Calculations on monoclinic lithium lead chloride (LiPbCl3) [Pm] with DFT (PBEsol) yield a Voigt–Reuss–Hill shear modulus of 5.74 GPa, a Hill Young's modulus EH of 14.93 GPa, a Poisson's ratio (Voigt–Reuss–Hill average) of 0.300, a longitudinal wave velocity of the polycrystalline aggregate of 2.322 km/s and an aggregate shear-wave velocity VS of 1.241 km/s.

Calculations on rhombohedral yttrium scandium aluminum sulfide (Y2ScAlS6) [R3] with MACE-MPA-0+D3(BJ) (machine-learned potential) yield a Voigt–Reuss–Hill shear modulus of 29.64 GPa, a Hill Young's modulus EH of 79.23 GPa, a stiffness matrix element C11 of 132.2 GPa, a stiffness matrix element C12 of 79.42 GPa, a stiffness matrix element C13 of 57.97 GPa and a stiffness matrix element C33 of 93.42 GPa.

Calculations on tetragonal barium calcium rhodium germanide (BaCaRh2Ge2) [P4mm] with PET-OMat-S (machine-learned potential) yield a Voigt–Reuss–Hill shear modulus of 29.96 GPa, a Hill Young's modulus EH of 73.32 GPa, a stiffness matrix element C11 of 105.7 GPa, a stiffness matrix element C12 of 34.15 GPa, a stiffness matrix element C13 of 25.40 GPa and a stiffness matrix element C33 of 48.51 GPa.

With SevenNet-0 (machine-learned potential), we obtain for Zn2Al3InO8 [R-3m] a Voigt–Reuss–Hill shear modulus of 75.90 GPa, a Hill Young's modulus EH of 197.9 GPa, a highest Γ-point phonon frequency of the simulation cell of 665.6 cm^-1, a mixing enthalpy with respect to Fd-3m ZnAl2O4 and Fd-3m ZnIn2O4 of 52.16 meV/atom, a Poisson's ratio (Voigt–Reuss–Hill average) of 0.304 and a longitudinal wave velocity of the polycrystalline aggregate of 7.286 km/s.

Calculations on trigonal calcium cadmium oxide (CaCd7O8) [P3m1] with SevenNet-l3i5 (machine-learned potential) yield a Voigt–Reuss–Hill shear modulus of 19.28 GPa, a Hill Young's modulus EH of 54.14 GPa, a stiffness matrix element C11 of 127.5 GPa, a stiffness matrix element C12 of 88.15 GPa, a stiffness matrix element C13 of 80.03 GPa and a stiffness matrix element C33 of 103.4 GPa.

With MACE-MPA-0 (machine-learned potential), we obtain for CuAlSnTe4 [I-4] a Voigt–Reuss–Hill shear modulus of 14.79 GPa, a Hill Young's modulus EH of 37.76 GPa, a stiffness matrix element C11 of 38.20 GPa, a stiffness matrix element C12 of 21.22 GPa, a stiffness matrix element C13 of 23.16 GPa and a stiffness matrix element C33 of 43.21 GPa.

Calculations on tetragonal HfNbCN [P4/mmm] with PET-OMAD-S (machine-learned potential) yield a Voigt–Reuss–Hill shear modulus of 155.8 GPa, a Hill Young's modulus EH of 389.4 GPa, a stiffness matrix element C11 of 492.6 GPa, a stiffness matrix element C12 of 210.5 GPa, a stiffness matrix element C13 of 100.8 GPa and a stiffness matrix element C33 of 529.8 GPa.

Calculations on Y2TiAlC [P4/mmm] with PET-OMAD-S (machine-learned potential) yield a Voigt–Reuss–Hill shear modulus of 69.46 GPa, a Hill Young's modulus EH of 167.8 GPa, a highest Γ-point phonon frequency of the simulation cell of 453.0 cm^-1, a Poisson's ratio (Voigt–Reuss–Hill average) of 0.208, a longitudinal wave velocity of the polycrystalline aggregate of 6.493 km/s and an aggregate shear-wave velocity VS of 3.945 km/s.

With DFT (PBEsol), we obtain for orthorhombic Cs2MgI3Cl [Immm] a Voigt–Reuss–Hill shear modulus of 5.71 GPa, a Hill Young's modulus EH of 15.27 GPa, a highest Γ-point phonon frequency of the simulation cell of 212.0 cm^-1, a mixing enthalpy with respect to I4/mmm Cs2MgCl4 and I4/mmm Cs2MgI4 of 2.314 meV/atom, a Poisson's ratio (Voigt–Reuss–Hill average) of 0.338 and a longitudinal wave velocity of the polycrystalline aggregate of 2.361 km/s.

Calculations on rhombohedral magnesium zinc tungsten oxide (MgZn2WO6) [R3] with PET-OMat-S (machine-learned potential) yield a Voigt–Reuss–Hill shear modulus of 69.42 GPa, a Hill Young's modulus EH of 179.3 GPa, a stiffness matrix element C11 of 258.0 GPa, a stiffness matrix element C12 of 110.5 GPa, a stiffness matrix element C13 of 83.28 GPa and a stiffness matrix element C33 of 225.6 GPa.

Calculations on tetragonal BaSr3Cl4Br4 [I4mm] with PET-OMAD-S (machine-learned potential) yield a Voigt–Reuss–Hill shear modulus of 11.90 GPa, a Hill Young's modulus EH of 31.83 GPa, a highest Γ-point phonon frequency of the simulation cell of 178.6 cm^-1, a mixing enthalpy with respect to P4/nmm SrClBr and P4/nmm BaClBr of 4.385 meV/atom, a Poisson's ratio (Voigt–Reuss–Hill average) of 0.338 and a longitudinal wave velocity of the polycrystalline aggregate of 3.551 km/s.

Calculations on MgCd2ZnS4 [Pm] with MACE-MPA-0 (machine-learned potential) yield a Voigt–Reuss–Hill shear modulus of 18.93 GPa, a Hill Young's modulus EH of 50.89 GPa, a highest Γ-point phonon frequency of the simulation cell of 328.4 cm^-1, a Poisson's ratio (Voigt–Reuss–Hill average) of 0.344, a longitudinal wave velocity of the polycrystalline aggregate of 4.547 km/s and an aggregate shear-wave velocity VS of 2.216 km/s.

Calculations on Sc4ZrN4 [I4/m] with SevenNet-0 (machine-learned potential) yield a Voigt–Reuss–Hill shear modulus of 86.10 GPa, a Hill Young's modulus EH of 222.7 GPa, a stiffness matrix element C11 of 297.9 GPa, a stiffness matrix element C12 of 107.7 GPa, a stiffness matrix element C13 of 122.9 GPa and a stiffness matrix element C33 of 314.1 GPa.

Calculations on Cs2RbTlF4 [P2/m] with PET-MAD-S 1.6+D3(BJ) (machine-learned potential) yield a Voigt–Reuss–Hill shear modulus of 12.22 GPa, a Hill Young's modulus EH of 32.30 GPa, a Poisson's ratio (Voigt–Reuss–Hill average) of 0.322, a longitudinal wave velocity of the polycrystalline aggregate of 2.919 km/s, an aggregate shear-wave velocity VS of 1.496 km/s and a Debye temperature from elastic wave velocities of 172.9 K.

With DFT (PBEsol), we obtain for NaCl-type SnSe a Voigt–Reuss–Hill shear modulus of 31.13 GPa, a Hill Young's modulus EH of 79.38 GPa, a stiffness matrix element C11 of 148.5 GPa, a stiffness matrix element C12 of 14.04 GPa, a stiffness matrix element C44 of 17.51 GPa and a Poisson's ratio (Voigt–Reuss–Hill average) of 0.275. Experimentally, SnSe (α, Pnma) has a shear modulus of 16 GPa, a Young's modulus of 39 GPa and a Poisson's ratio of 0.22.

With MACE-MPA-0+D3(BJ) (machine-learned potential), we obtain for triclinic K2TlBiI4Br2 [P1] a Voigt–Reuss–Hill shear modulus of 3.75 GPa, a Hill Young's modulus EH of 10.36 GPa, a Poisson's ratio (Voigt–Reuss–Hill average) of 0.382, a longitudinal wave velocity of the polycrystalline aggregate of 2.108 km/s, an aggregate shear-wave velocity VS of 0.921 km/s and a Debye temperature from elastic wave velocities of 88.01 K.

With MACE-MPA-0 (machine-learned potential), we obtain for tetragonal Pt-Sn compound Pt5Sn2 [P4/mmm] a Voigt–Reuss–Hill shear modulus of 46.02 GPa, a Hill Young's modulus EH of 125.8 GPa, a stiffness matrix element C11 of 208.4 GPa, a stiffness matrix element C12 of 143.5 GPa, a stiffness matrix element C13 of 134.1 GPa and a stiffness matrix element C33 of 187.3 GPa.

Calculations on CdHgZnSe3 [Cm] with Stillinger-Weber (force field) yield a Voigt–Reuss–Hill shear modulus of 25.30 GPa, a Hill Young's modulus EH of 66.04 GPa, a Poisson's ratio (Voigt–Reuss–Hill average) of 0.305, a longitudinal wave velocity of the polycrystalline aggregate of 3.716 km/s, an aggregate shear-wave velocity VS of 1.969 km/s and a Debye temperature from elastic wave velocities of 220.9 K.

Calculations on monoclinic copper bismuth oxide (CuBiO2) [C2/m] with MACE-MPA-0 (machine-learned potential) yield a Voigt–Reuss–Hill shear modulus of 16.55 GPa, a Hill Young's modulus EH of 44.72 GPa, a Poisson's ratio (Voigt–Reuss–Hill average) of 0.351, a longitudinal wave velocity of the polycrystalline aggregate of 3.162 km/s, an aggregate shear-wave velocity VS of 1.514 km/s and a Debye temperature from elastic wave velocities of 195.2 K.

Calculations on rhombohedral barium silver phosphide (Ba2AgP) [R3m] with DFT (PBEsol) yield a Voigt–Reuss–Hill shear modulus of 11.74 GPa, a Hill Young's modulus EH of 30.29 GPa, a stiffness matrix element C11 of 39.80 GPa, a stiffness matrix element C12 of 19.30 GPa and a stiffness matrix element C13 of 15.71 GPa.

Calculations on triclinic Rb2LiInBr2Cl4 [P-1] with MACE-MPA-0 (machine-learned potential) yield a Voigt–Reuss–Hill shear modulus of 4.77 GPa, a Hill Young's modulus EH of 12.23 GPa, a Poisson's ratio (Voigt–Reuss–Hill average) of 0.281, a longitudinal wave velocity of the polycrystalline aggregate of 2.229 km/s, an aggregate shear-wave velocity VS of 1.231 km/s and a Debye temperature from elastic wave velocities of 129.5 K.

With PET-MAD-S 1.6 (machine-learned potential), we obtain for tetragonal Rh-Cu compound RhCu4 [I4/mmm] a Voigt–Reuss–Hill shear modulus of 54.62 GPa, a Hill Young's modulus EH of 146.2 GPa, a stiffness matrix element C11 of 236.6 GPa, a stiffness matrix element C12 of 86.10 GPa, a stiffness matrix element C13 of 139.8 GPa and a stiffness matrix element C33 of 161.9 GPa.

With SevenNet-0 (machine-learned potential), we obtain for monoclinic Cu2ZnIn2Se4S [Cm] a Voigt–Reuss–Hill shear modulus of 16.84 GPa, a Hill Young's modulus EH of 45.48 GPa, a highest Γ-point phonon frequency of the simulation cell of 266.8 cm^-1, a mixing enthalpy with respect to Cm Cu2ZnIn2S5 and Cm Cu2ZnIn2Se5 of 0.825 meV/atom, a Poisson's ratio (Voigt–Reuss–Hill average) of 0.350 and a longitudinal wave velocity of the polycrystalline aggregate of 3.731 km/s.

Calculations on cubic titanium platinum silicide (TiPtSi) [F-43m] with r2SCAN meta-GGA yield a Voigt–Reuss–Hill shear modulus of 77.33 GPa, a Hill Young's modulus EH of 203.0 GPa, an E − E(Pnma) of 11.69 meV/atom, a Poisson's ratio (Voigt–Reuss–Hill average) of 0.312 and a longitudinal wave velocity of the polycrystalline aggregate of 5.644 km/s.

Calculations on trigonal strontium magnesium phosphide (SrMg5P4) [P-3m1] with PET-OMAD-S (machine-learned potential) yield a Voigt–Reuss–Hill shear modulus of 31.79 GPa, a Hill Young's modulus EH of 80.55 GPa, a stiffness matrix element C11 of 105.2 GPa, a stiffness matrix element C12 of 48.88 GPa, a stiffness matrix element C13 of 29.74 GPa and a stiffness matrix element C33 of 94.75 GPa.

Calculations on tetragonal Zn2SbBr [I-42d] with PET-MAD-S 1.6 (machine-learned potential) yield a Voigt–Reuss–Hill shear modulus of 14.74 GPa, a Hill Young's modulus EH of 38.24 GPa, a stiffness matrix element C11 of 41.88 GPa, a stiffness matrix element C12 of 27.47 GPa, a stiffness matrix element C13 of 22.96 GPa and a stiffness matrix element C33 of 52.52 GPa.

With PET-MAD-S 1.6 (machine-learned potential), we obtain for AlIn4P4Sb [P1] a Voigt–Reuss–Hill shear modulus of 30.79 GPa, a Hill Young's modulus EH of 79.23 GPa, a highest Γ-point phonon frequency of the simulation cell of 403.6 cm^-1, a mixing enthalpy with respect to I-4 In5P4Sb and I-4 Al5P4Sb of 3.909 meV/atom, a Poisson's ratio (Voigt–Reuss–Hill average) of 0.287 and an empirically predicted hardness HV of 4.649 GPa.

Calculations on trigonal Nb-W-Mo compound Nb4W2Mo3 [P-3m1] with MACE-MPA-0 (machine-learned potential) yield a Voigt–Reuss–Hill shear modulus of 87.37 GPa, a Hill Young's modulus EH of 236.8 GPa, a stiffness matrix element C11 of 380.7 GPa, a stiffness matrix element C12 of 200.0 GPa, a stiffness matrix element C13 of 232.0 GPa and a stiffness matrix element C33 of 363.6 GPa.

Calculations on GeTiO4 [P2/c] with DFT (PBEsol) yield a Voigt–Reuss–Hill shear modulus of 111.8 GPa, a Hill Young's modulus EH of 289.2 GPa, a Poisson's ratio (Voigt–Reuss–Hill average) of 0.293, a longitudinal wave velocity of the polycrystalline aggregate of 8.533 km/s and an aggregate shear-wave velocity VS of 4.614 km/s.

Calculations on monoclinic TaNb3SbN3 [Cm] with PET-OMAD-S (machine-learned potential) yield a Voigt–Reuss–Hill shear modulus of 85.10 GPa, a Hill Young's modulus EH of 211.9 GPa, a Poisson's ratio (Voigt–Reuss–Hill average) of 0.245, a longitudinal wave velocity of the polycrystalline aggregate of 5.236 km/s, an aggregate shear-wave velocity VS of 3.042 km/s and a Debye temperature from elastic wave velocities of 416.2 K.

Calculations on SnPb3STe3 [Pmm2] with r2SCAN meta-GGA yield a Voigt–Reuss–Hill shear modulus of 16.30 GPa, a Hill Young's modulus EH of 41.95 GPa, a Poisson's ratio (Voigt–Reuss–Hill average) of 0.287, a longitudinal wave velocity of the polycrystalline aggregate of 2.745 km/s and an aggregate shear-wave velocity VS of 1.500 km/s.

With DFT-LDA, we obtain for hexagonal cesium potassium palladium germanide (CsKPdGe2) [P-6m2] a Voigt–Reuss–Hill shear modulus of 8.51 GPa, a Hill Young's modulus EH of 22.60 GPa and a Poisson's ratio (Voigt–Reuss–Hill average) of 0.328.